rock-salt hafnium monocarbide in Fm$\bar{3}$m, #225 / DFT (PBEsol) / bulk modulus B: 254 GPa; vs lab value: bulk modulus = 241 GPa (298 K)
rock-salt yttrium arsenide in Fm$\bar{3}$m, #225 / DFT (PBEsol) / bulk modulus B: 83 GPa